When dolomite (CaMgC2O6) (element: C) is calculated with an NMR calculation (GIPAW in r2SCAN-L), the Ω(¹³C) is 67.6 ppm.